compound & symmetry & case & functional & result \\
\hline
Mo$_3$Ta & P4/nmm & (1 0 3) surface & r2SCAN meta-GGA & specific surface energy 3.3 J/m² \\
Sc4Zr5 & P6/mmm & - & r2SCAN meta-GGA & net magnetic moment μ 0.0 μB per atom \\
V$_6$Zn$_5$Mg$_4$O$_{24}$ & I$\bar{4}$ & temperature: 300 & HSE06 hybrid DFT & HSE06 BTE lattice thermal conductivity κ$_L$ in the best-conducting direction at 300 K 1.33 W/m·K; Tr(κ$_L$)/3 of the isotope-pure crystal at 300 K from the phonon Boltzmann equation with HSE06 1.17 W/m·K; relative contribution of four-phonon processes to the scattering of heat-carrying modes at 300 K, from the Boltzmann transport equation with HSE06 17.3 %; phonon MFP at 50% of cumulative κ$_L$ at 300 K from the HSE06 Boltzmann transport equation 1.0 nm; lattice contribution to the a-axis thermal conductivity at 300 K (HSE06 + BTE) 1.33 W/m·K; b-axis lattice thermal conductivity at 300 K (HSE06, phonon BTE) 1.33 W/m·K \\
TaCuAg$_2$S$_4$ & Pmn2$_1$ & - & r2SCAN+rVV10 & net magnetic moment μ 0.0 μB per atom \\